When tetragonal Ag₃CuY₄Te₈ [P4̄, tetragonal] is calculated with r2SCAN (remark: doubtful), the harmonic average of the effective mass of holes over crystal directions is 3.463 mₑ.

When cubic LaFe₃O₄ [Pm3̄n, cubic] (in the LaAg₃O₄ lattice) is calculated with r2SCAN (remark: doubtful: the run may have ended in a false, metastable or unconverged electronic or spin state), the D(E) averaged from about 0.4 eV below to about 0.4 eV above E_F is 0.691 states/eV per atom, the spin polarization near the Fermi level is -95.96 % and the largest local magnetic moment (spin contribution) is 3.498 μB.